Computed values

## triclinic Ge3Si [P-1], point defect Si_Ge (q = 0) (next to 2 Ge and 2 Si), 32-atom simulation cell, Si-rich chemical potentials
DFT (r2SCAN) results
formation energy: 0.03 eV

## anduoite (RuAs2), point defect As_Ru (q = 0), 24-atom simulation cell, Ru-rich chemical potentials
MACE-MPA-0 (machine-learned potential) results
formation energy: 3.16 eV

## corundum-type In2O3, point defect V_In (q = 0), 30-atom simulation cell, O-rich chemical potentials
MACE-MPA-0+D3(BJ) (machine-learned potential) results
formation energy: 3.75 eV

## skutterudite IrSb3, point defect Ir_Sb (q = 0), 32-atom simulation cell, Sb-rich chemical potentials
DFT-PBEsol results
formation energy: 4.35 eV

## Ga2NP [P3m1], neutral Cu interstitial, 36-atom cell, from the pure elements
PET-OMAD-S (machine-learned potential) results
formation energy: 1.15 eV

## B1 LiCl, point defect H_i (q = 0), 32-atom simulation cell, Li-rich chemical potentials
DFT-PBE results
remark: doubtful: it includes the strain energy of another functional's geometry
formation energy: 2.86 eV

## rhombohedral MgZnO2 [R-3m], point defect Mg_Zn (q = 0), 28-atom supercell, referenced to the pure elements
PW91 results
remark: doubtful: it includes the strain energy of another functional's geometry
formation energy: -2.90 eV

## monoclinic GaAl5N6 [Cm], point defect Ga_Al (q = 0) (site 3 of 5), 36-atom supercell, referenced to the pure elements
r2SCAN+D3(BJ) results
remark: doubtful: it includes the strain energy of another functional's geometry
formation energy: 1.94 eV

## monoclinic Ge2SiC [Cm], point defect V_Ge (q = 0) (next to 4 Ge), 32-atom supercell, referenced to the pure elements
PET-MAD-S 1.6 (machine-learned potential) results
formation energy: 0.86 eV

## Bi2Te2Se, point defect Te_Se (q = 0) in a sheet, -1% in-plane biaxial strain, 35-atom supercell, referenced to the pure elements
DFT-PBEsol results
formation energy: 0.50 eV

## stishovite (SiO2) [P42/mnm], point defect V_O (q = 0), 24-atom simulation cell, Si-rich chemical potentials
DFT-PBE results
remark: doubtful: it includes the strain energy of another functional's geometry
formation energy: 2.29 eV

## GeBiSbTe4, point defect V_Ge (q = 0) in a sheet, 28-atom supercell, referenced to the pure elements
DFT-PBEsol results
formation energy: 1.54 eV

## monoclinic TiSiN2O [Cc], point defect V_Ti (q = 0), 40-atom supercell, referenced to the pure elements
DFT (r2SCAN) results
remark: doubtful
formation energy: 13.27 eV

## ZrGeO4 [I41/a], neutral O vacancy, 24-atom cell, from the pure elements
DFT-PBEsol results
remark: doubtful
formation energy: 4.03 eV

## TaWMo2N4 [P2/m], neutral W-on-Mo antisite (site 1 of 2), 32-atom cell, from the pure elements
DFT (r2SCAN) results
formation energy: 0.59 eV

## ScAlN2 [C2/m], neutral Al-on-Sc antisite (site 1 of 2), 24-atom cell, from the pure elements
optB88-vdW results
remark: doubtful: it includes the strain energy of another functional's geometry
formation energy: 1.23 eV

## rhombohedral RhPt [R-3m], point defect V_Rh (q = 0), 32-atom simulation cell, Rh-rich chemical potentials
SevenNet-l3i5 (machine-learned potential) results
formation energy: 0.68 eV

## A15 Mo3Al, point defect V_Al (q = 0), 32-atom simulation cell, Mo-rich chemical potentials
PET-OMAD-S (machine-learned potential) results
formation energy: 3.16 eV

## orthorhombic InAl3Sb4 [Amm2], point defect V_In (q = 0), 32-atom supercell, referenced to the pure elements
WC results
remark: doubtful: it includes the strain energy of another functional's geometry
formation energy: 2.13 eV

## ZrSSe [P3m1], neutral S-on-Se antisite (site 2 of 3), 36-atom cell, from the pure elements
DFT (LDA) results
remark: doubtful: it includes the strain energy of another functional's geometry
formation energy: -0.44 eV

## monoclinic Ge5S2Te3 [Cm], point defect V_Te (q = 0) (site 1 of 3), 30-atom supercell, referenced to the pure elements
DFT-PBEsol results
formation energy: 2.25 eV

## hexagonal LiBC [P63/mmc], point defect O_i (q = 0), 54-atom supercell, referenced to the pure elements
DFT-PBE results
formation energy: -0.18 eV

## monoclinic SnGe3Se3Te [Pm], point defect Sn_Ge (q = 0) (site 2 of 3), 32-atom supercell, referenced to the pure elements
PET-OMAD-S (machine-learned potential) results
remark: doubtful: it includes the strain energy of another functional's geometry
formation energy: -0.46 eV

## trigonal WMoSe2Te2 [P3m1], point defect Mo_W (q = 0), referenced to the elemental phases, 24 atoms per supercell, biaxial ε_∥ = +2.25% in (0001)
rev-vdW-DF2 results
formation energy: -0.53 eV